monoclinic HfCs₂Cl₄Br₂ (space group C2/m) | TM | me*: 2.12 m₀
CoCl3 (space group C2/m), sheet, 2 layers | HISS (remark: doubtful) | me*: 6.30 m₀
monoclinic BiAg₄Li₂Rb₆Sb₃ (space group Cm) | PBEsol | me*: 0.34 m₀
monoclinic AlIn₄P₂Sb₃ (space group Cm) | r2SCAN+rVV10+SOC (remark: doubtful: the gap is so narrow that the bands may be inverted) | me*: 0.04 m₀
tetragonal AlLuHF₅ (space group I4mm) | PBEsol+D3(BJ) | me*: 2.90 m₀
hexagonal GaInSeTe (space group P6₃mc) | r2SCAN+D3(BJ) (remark: doubtful) | me*: 0.12 m₀
tetragonal SrTe₃ (space group P4̄2₁m) | PBEsol+D3(BJ) (remark: doubtful: the gap is so narrow that the bands may be inverted) | me*: 0.13 m₀
monoclinic Al₃Zn₃As₂PS₃ (space group Cm) | PBEsol | me*: 0.18 m₀
orthorhombic WSSe (space group Pnma), 2D form, 3 layers thick | rev-vdW-DF2 (remark: doubtful) | me*: 0.58 m₀
orthorhombic Zn₂Cd₃Se₂Te₃ (space group Imm2) | optB88-vdW | me*: 0.06 m₀
LiSr4TaNb2O12 (space group I4/mmm) | r2SCAN | me*: 0.83 m₀
trigonal PtSn₂Se₆ (space group P3̄1m) | r2SCAN+rVV10+SOC | me*: 0.51 m₀
hexagonal SrKSb (space group P6₃/mmc) | HISS (remark: doubtful) | me*: 0.32 m₀
rhombohedral ZrTl₂Br₆ (space group R3̄) | mTASK | me*: 1.91 m₀
rhombohedral PtSnTiS₆ (space group R3) | r2SCAN+D3(BJ) | me*: 1.22 m₀
rhombohedral CsIBr₂ (space group R3̄m) | rev-vdW-DF2 | me*: 0.73 m₀
Cs2SiH6 (space group P-3m1) | HISS+SOC | me*: 0.41 m₀
monoclinic Pd₂Cs₄Te₃Se (space group Pm) | r2SCAN+D3(BJ) | me*: 0.78 m₀
SiSe (space group Cmc21), sheet, 3 layers | vdW-DF-cx | me*: 0.43 m₀
orthorhombic SrBa₃PBr₅ (space group Imm2) | r2SCAN | me*: 0.53 m₀
monoclinic Bi₂Ca₂Te₃SeBr₂ (space group Cm) | PBEsol | me*: 0.22 m₀
Cs4F3Br (space group Pmmm) | HSEsol | me*: 0.42 m₀
Rb2MgCl2Br2 (space group I4/mmm) | PBEsol | me*: 0.36 m₀
triclinic Bi₃Ca₃As₂PSe₂S (space group P1) | GLLB-SC | me*: 0.59 m₀
monoclinic Ag₂InYBa₂S₂Se₄ (space group C2/m) | MS0 | me*: 0.26 m₀
monoclinic Sn₃MgO₄ (space group C2/m), 2D form, 1-layer-thick film | r2SCAN+D3(BJ) | me*: 0.75 m₀
orthorhombic BiSbSe₃ (space group Pmn2₁) | r2SCAN+D4 | me*: 0.34 m₀
triclinic Al₄B₂N₂AsP₃ (space group P1) | r2SCAN (remark: doubtful) | me*: 0.39 m₀
MgSnGe2O6 (space group R3) | HSE06 | me*: 0.34 m₀
K2LaBiSe4 (space group P2/m) | r2SCAN (remark: doubtful) | me*: 0.37 m₀
rhombohedral Zr₂HfS₃Se₃ (space group R3), 2D form, 3 layers thick | HSE06+D3 | me*: 0.44 m₀
tetragonal ZnCdY₂As₂O₂ (space group P4̄m2) | PBEsol | me*: 1.53 m₀